{"compound": "Si(100)-(2×1), with one H on each dimer atom", "system": "etch step (*Si)2(*SiH)SiH + NF2(g) → (*Si)2(*SiH)Si• + NHF2(g) (NF2• taking H), 1.18 nm² cell", "method": "r2SCAN+rVV10", "zero-point correction to the activation barrier (from the adsorbed state) [eV]": -0.05, "zero-point correction to the transition-state energy (relative to the separated reactants) [eV]": -0.04, "zero-point correction to the adsorption energy before reaction [eV]": 0.01, "zero-point correction to the reaction energy (from the separated reactants to the separated products) [eV]": 0.15}
{"compound": "otherwise clean Ge(001)-2×1 under +1.5% in-plane strain", "system": "reaction SiH2* → SiH* + H* (decomposition of an adsorbed fragment; the group's H moves to a surface Ge atom that is bonded to its site) bridging neighbouring atoms of two dimers in one row (Ge and Ge), 2.64 nm² cell", "method": "r2SCAN+rVV10", "zero-point correction to the activation barrier [eV]": -0.09}
{"compound": "α-cristobalite SiO2(101) with 4.9 single silanols per nm²", "system": "reaction O-HfCl(OH)2* + H2O → O-Hf(OH)3* + HCl (co-reactant's ligand exchange; following O-H* + HfCl4 → O-HfCl3* + HCl and then O-HfCl3* + H2O → O-HfCl2(OH)* + HCl and then O-HfCl2(OH)* + H2O → O-HfCl(OH)2* + HCl; the grafted Hf is bonded to one O and one OH of the surface), 1.63 nm² cell", "method": "r2SCAN+rVV10", "remark": "the saddle may be that of another motion", "zero-point correction to the activation barrier (from the adsorbed state) [eV]": -0.14, "zero-point correction to the transition-state energy (relative to the separated reactants) [eV]": -0.04}
{"compound": "Si0.5Ge0.5(100)-(2×1) with its dimer atoms each bearing one F", "system": "etch step F2(g) → F (on its neighbour Si and a further Si) + F (on its neighbour Si), with the surface's Si-Si parted (the first reaction of F2 near the Ge-Si dimer bond of (*Si)2(*SiF)GeF), at a site where one Ge atom starts bonded to F at 1.74, Si at 2.40, Si at 2.41, Si at 2.46 Å, 1.22 nm² cell", "method": "r2SCAN+rVV10", "remark": "one random arrangement of the alloy; the saddle may be that of another motion", "zero-point correction to the activation barrier (from the adsorbed state) [eV]": -0.02, "zero-point correction to the transition-state energy (relative to the separated reactants) [eV]": 0.01}
{"compound": "fluorinated m-ZrO2(-111), F areal density 18.0 × 10¹⁴ cm⁻²", "system": "ligand transfer F* + SiHCl(CH3)2 → Cl* + SiHF(CH3)2, which hands Cl to a top Zr atom (originally bonded to 5 F and 3 O), 1.33 nm² cell", "method": "r2SCAN+rVV10", "remark": "the starting site has a lower form; the surface is metastable, as it has a lower form", "zero-point correction to the activation barrier (from the adsorbed state) [eV]": -0.01, "zero-point correction to the transition-state energy (relative to the separated reactants) [eV]": 0.03, "zero-point correction to the adsorption energy before reaction [eV]": 0.04}
{"compound": "clean AlAs(110)", "system": "reaction Te (adatom) + As (top layer) → Te (top layer) + As (adatom) (an adatom's exchange into the top layer), 1.36 nm² cell", "method": "r2SCAN+rVV10", "remark": "its electronic state is in doubt", "zero-point correction to the activation barrier [eV]": -0.01}
{"compound": "Al(111) with 3.6 Cl/nm² on the terrace", "system": "etch step *AlCl + *Cl → AlCl2(g) (the Al is an adatom, and takes Cl from the terrace), 1.10 nm² cell", "method": "r2SCAN+rVV10", "remark": "other bonds change too; the saddle may be that of another motion", "zero-point correction to the activation barrier (from the start of the path) [eV]": -0.01}
{"compound": "β-Si3N4(0001) with a mixed termination of 6.0 NH2 nm⁻² and 6.0 NH nm⁻²", "system": "etch step (*N)2(*NH)TiF + HF(g) + H2O(g) → (*N)2TiF2···*NH2 + H2O(g) (HF adding across the Ti-N back bond (to *NH), with H2O as the proton's relay; Ti in place of the reacting Si atom), 1.50 nm² cell", "method": "r2SCAN+rVV10", "zero-point correction to the activation barrier (from the adsorbed state) [eV]": -0.09, "zero-point correction to the transition-state energy (relative to the separated reactants) [eV]": 0.10, "zero-point correction to the co-adsorption energy of both molecules before reaction [eV]": 0.19, "zero-point correction to the reaction energy (from the separated reactants to the separated products) [eV]": 0.15}
{"compound": "clean GaAs (110) facet", "system": "reaction Si (adatom) + Ga (top layer) → Si (top layer) + Ga (adatom) (an adatom's exchange into the top layer), 1.35 nm² cell", "method": "r2SCAN+rVV10", "zero-point correction to the activation barrier [eV]": -0.01, "zero-point correction to the reaction energy [eV]": 0.01}
{"compound": "bare anatase TiO2(101)", "system": "etch step *OH + *OH → *O + H2O(g) (H2O forming from OH and a neighbouring OH; once the site has reacted with 2 HCl), 1.16 nm² cell", "method": "r2SCAN+rVV10", "remark": "the initial surface may have a lower form", "zero-point correction to the activation barrier [eV]": -0.07, "zero-point correction to the reaction energy (to the separated products) [eV]": -0.07}
{"compound": "clean Si(001)-(2×1) under +1.5% biaxial strain", "system": "reaction As (adatom) + Si (top layer) → As (top layer) + Si (adatom) (an adatom's exchange into the top layer), 2.44 nm² cell", "method": "r2SCAN+rVV10", "remark": "a bare dimer is flat rather than buckled in some state; a structure isn't fully relaxed; on this stretched face a flat dimer may be lower", "zero-point correction to the activation barrier [eV]": -0.02}
{"compound": "AlN(10-10), with one F on each top Al and one H on each top N", "system": "etch step *AlF + HF(g) → *AlF-F + H (on 1 N) (HF splitting its H-F bond), 0.93 nm² cell", "method": "r2SCAN+rVV10", "remark": "the saddle covers only a later part of the step", "zero-point correction to the activation barrier (from the adsorbed state) [eV]": -0.06, "zero-point correction to the transition-state energy (relative to the separated reactants) [eV]": 0.01}
{"compound": "otherwise clean GaAs(001)-β2(2×4)", "system": "reaction AsH3(g) + CH3* → AsH2* + CH4(g) (exchange with a surface group; the molecule's H atom bonds to the surface group's C atom, and the rest of the molecule stays on the surface) at a surface Ga atom at the trench's edge, a neighbouring As bears H, 2.55 nm² cell", "method": "r2SCAN+rVV10", "zero-point correction to the activation barrier (from the adsorbed state) [eV]": -0.08, "zero-point correction to the transition-state energy (relative to the separated reactants) [eV]": -0.03, "zero-point correction to the adsorption energy before reaction [eV]": 0.05, "zero-point correction to the reaction energy (from the separated reactants to the separated products) [eV]": 0.06}
{"compound": "Cl-covered Ge(001)-2×1", "system": "reaction SiH4(g) + Cl* → H* + SiH3Cl(g) (exchange with a surface group; the two bonds swap partners) at a surface Sn atom next to Ge, 2.56 nm² cell", "method": "r2SCAN+rVV10", "zero-point correction to the activation barrier (from the adsorbed state) [eV]": -0.03, "zero-point correction to the transition-state energy (relative to the separated reactants) [eV]": 0.03, "zero-point correction to the adsorption energy before reaction [eV]": 0.05, "zero-point correction to the reaction energy (from the separated reactants to the separated products) [eV]": 0.01}
{"compound": "W(110) with 3.5 F per nm² on its terrace", "system": "etch step *WOF2 + *F → WOF3(g) (the W is an adatom, and takes F from the terrace), 1.13 nm² cell", "method": "r2SCAN+rVV10", "zero-point correction to the activation barrier [eV]": -0.01}
{"compound": "H/GaN(0001), with the reaction site excluded from the H coverage", "system": "reaction GaH(g) + NH2* → NH(GaH2)* (insertion in a surface bond) at a surface Ga atom, H on three top atoms in four, a neighbouring Ga bears H, 1.05 nm² cell", "method": "r2SCAN+rVV10", "remark": "the surface rearranged as it relaxed", "zero-point correction to the activation barrier (from the adsorbed state) [eV]": -0.18, "zero-point correction to the transition-state energy (relative to the separated reactants) [eV]": -0.06, "zero-point correction to the adsorption energy before reaction [eV]": 0.13, "zero-point correction to the reaction energy (from the separated reactants to the product) [eV]": -0.02}
{"compound": "m-HfO2(-111) surface with mixed hydroxylation, 2.3 bridging and 2.3 terminal OH per nm²", "system": "reaction Ru(chd)(CO)3 → Ru(chd)(CO)2* + CO (neutral ligand's displacement; chd = 1,3-cyclohexadiene), 1.31 nm² cell", "method": "r2SCAN+rVV10", "zero-point correction to the activation barrier (from the adsorbed state) [eV]": -0.05, "zero-point correction to the transition-state energy (relative to the separated reactants) [eV]": -0.04, "zero-point correction to the adsorption energy before reaction [eV]": 0.01, "zero-point correction to the reaction energy (from the separated reactants to the separated products) [eV]": -0.09}
{"compound": "Ir(111) with 8.8 F per nm² on its terrace", "system": "etch step *IrF3 + *F → IrF4(g) (the Ir is an adatom, and takes F from the terrace), 1.02 nm² cell", "method": "r2SCAN+rVV10", "zero-point correction to the activation barrier [eV]": -0.02}
{"compound": "otherwise clean 2×1-reconstructed Ge(001) with the first atom's dimer partner replaced by one As atom", "system": "reaction H* + H* → H2(g) (recombinative desorption) at neighbouring atoms of two dimers in one row (Ge-H and Ge-H), 2.56 nm² cell", "method": "r2SCAN+rVV10", "zero-point correction to the activation barrier [eV]": -0.09, "zero-point correction to the reaction energy (to the separated products) [eV]": -0.14}
{"compound": "Cu(111) with 4.6 Br/nm² on the terrace", "system": "etch step *CuBr + *Br → CuBr2(g) (the Cu is an adatom, and takes Br from the terrace), 0.88 nm² cell", "method": "r2SCAN+rVV10", "remark": "the saddle may be that of another motion", "zero-point correction to the activation barrier [eV]": -0.01}
{"compound": "otherwise H-terminated 4H-SiC(000-1) with bilayer steps", "system": "reaction BH3(g) → BH2* + H* (dissociative adsorption; BH2 goes to the C atom and H to the Si atom) at an atom of a step's edge and a top atom bonded to it (bare Si and bare C), 2.62 nm² cell", "method": "r2SCAN+rVV10", "zero-point correction to the activation barrier (from the adsorbed state) [eV]": -0.01, "zero-point correction to the transition-state energy (relative to the separated reactants) [eV]": 0.11, "zero-point correction to the adsorption energy before reaction [eV]": 0.12, "zero-point correction to the reaction energy (from the separated reactants to the product) [eV]": 0.11}
{"compound": "clean MgO(100) surface", "system": "etch step *MgF + HF(g) → *MgF-F + H (on 1 O) (HF splitting its H-F bond; once the site has reacted with 1 HF), 1.41 nm² cell", "method": "r2SCAN+rVV10", "remark": "the saddle may be that of another motion", "zero-point correction to the activation barrier (from the adsorbed state) [eV]": -0.01, "zero-point correction to the transition-state energy (relative to the separated reactants) [eV]": 0.08}
{"compound": "amorphous-phase AlOF", "system": "ligand transfer F* + SiHCl(CH3)2 → Cl* + SiHF(CH3)2, which hands Cl to a top Al atom (originally bonded to 4 F and 2 O), 1.39 nm² cell", "method": "r2SCAN+rVV10", "remark": "one site of one small amorphous model; the starting site has a lower form", "zero-point correction to the activation barrier (from the adsorbed state) [eV]": -0.02, "zero-point correction to the transition-state energy (relative to the separated reactants) [eV]": 0.01, "zero-point correction to the adsorption energy before reaction [eV]": 0.04, "zero-point correction to the reaction energy (from the separated reactants to the separated products) [eV]": -0.01}
{"compound": "fluorinated (0001)-oriented alpha-phase Al2O3, fluorine areal density 15.3×10¹⁴ cm⁻²", "system": "ligand transfer F* + SiHCl(CH3)2 → H* + SiFCl(CH3)2, which hands H to a top Al atom (originally bonded to 3 O and 3 F), 1.37 nm² cell", "method": "r2SCAN+rVV10", "zero-point correction to the activation barrier (from the adsorbed state) [eV]": -0.02, "zero-point correction to the transition-state energy (relative to the separated reactants) [eV]": -0.02, "zero-point correction to the adsorption energy before reaction [eV]": 0, "zero-point correction to the reaction energy (from the separated reactants to the separated products) [eV]": 0.01}
{"compound": "Nb(110) with 7.3 F/nm² on the terrace", "system": "etch step *NbF2 + *F → NbF3(g) (the Nb is an adatom, and takes F from the terrace), 1.23 nm² cell", "method": "r2SCAN+rVV10", "zero-point correction to the activation barrier [eV]": -0.02}
{"compound": "bare amorphous InGaZnO4", "system": "etch step PF3(g) → F (on 1 In and 1 Zn) + PF2 (on 1 O) (PF3 breaking its P-F bond), 1.16 nm² cell", "method": "r2SCAN+rVV10", "remark": "one patch of a glass that a learned potential made", "zero-point correction to the activation barrier (from the adsorbed state) [eV]": 0.00, "zero-point correction to the transition-state energy (relative to the separated reactants) [eV]": 0.02, "zero-point correction to the adsorption energy before reaction [eV]": 0.02, "zero-point correction to the reaction energy (from the separated reactants to the product) [eV]": 0.03}
{"compound": "bare InAs(110)", "system": "reaction MoO2Cl2 → MoO2Cl* + Cl* (dissociative adsorption), 1.57 nm² cell", "method": "r2SCAN+rVV10", "zero-point correction to the activation barrier (from the adsorbed state) [eV]": 0.00, "zero-point correction to the transition-state energy (relative to the separated reactants) [eV]": 0.00, "zero-point correction to the adsorption energy before reaction [eV]": 0.01, "zero-point correction to the reaction energy (from the separated reactants to the product) [eV]": 0.00}
{"compound": "bixbyite-structure In2O3(111) surface hydroxylated with 3.4 bridge-bonded OH per nm²", "system": "reaction O-H* + Hf(NMe2)4 → O-Hf(NMe2)3* + HNMe2 (first ligand exchange), 1.78 nm² cell", "method": "r2SCAN+rVV10", "zero-point correction to the activation barrier (from the adsorbed state) [eV]": -0.10, "zero-point correction to the transition-state energy (relative to the separated reactants) [eV]": -0.08, "zero-point correction to the adsorption energy before reaction [eV]": 0.03, "zero-point correction to the reaction energy (from the separated reactants to the separated products) [eV]": 0.06}
{"compound": "amorphous Ta2O5 with 4.7 OH per nm²", "system": "reaction O-H* + AlMe3 → O-AlMe2* + CH4 (first ligand exchange), 1.27 nm² cell", "method": "r2SCAN+rVV10", "remark": "one patch of a glass that a learned potential made", "zero-point correction to the activation barrier (from the adsorbed state) [eV]": -0.07, "zero-point correction to the transition-state energy (relative to the separated reactants) [eV]": -0.02, "zero-point correction to the adsorption energy before reaction [eV]": 0.05, "zero-point correction to the reaction energy (from the separated reactants to the separated products) [eV]": 0.07}
{"compound": "otherwise H-covered Si0.75Ge0.25(001)-2×1, strained to the lattice of Si (−1.0%)", "system": "reaction SiH2Cl2(g) → SiH2Cl* + Cl* (dissociative adsorption) at the two atoms of one dimer (bare Si and bare Si), 2.36 nm² cell", "method": "r2SCAN+rVV10", "remark": "one random arrangement of the alloy", "zero-point correction to the activation barrier (from the adsorbed state) [eV]": -0.01, "zero-point correction to the transition-state energy (relative to the separated reactants) [eV]": 0.00, "zero-point correction to the adsorption energy before reaction [eV]": 0.01, "zero-point correction to the reaction energy (from the separated reactants to the product) [eV]": 0.02}
{"compound": "α-AlF3(01-12) at its sixfold site", "system": "ligand transfer F* + AlCl(CH3)2 → CH3* + AlFCl(CH3), which hands CH3 to a top Al atom (originally bonded to 6 F), 1.92 nm² cell", "method": "r2SCAN+rVV10", "remark": "the saddle may be that of another motion", "zero-point correction to the activation barrier (from the adsorbed state) [eV]": -0.01, "zero-point correction to the transition-state energy (relative to the separated reactants) [eV]": 0.05}
{"compound": "clean rutile SnO2(110) surface", "system": "etch step CH3F(g) → CH3 (on 1 O) + F (on 1 Sn) (CH3F breaking its C-F bond), 1.29 nm² cell", "method": "r2SCAN+rVV10", "remark": "sensitive to the slab's thickness", "zero-point correction to the activation barrier (from the adsorbed state) [eV]": -0.06, "zero-point correction to the transition-state energy (relative to the separated reactants) [eV]": -0.03, "zero-point correction to the adsorption energy before reaction [eV]": 0.03, "zero-point correction to the reaction energy (from the separated reactants to the product) [eV]": 0.06}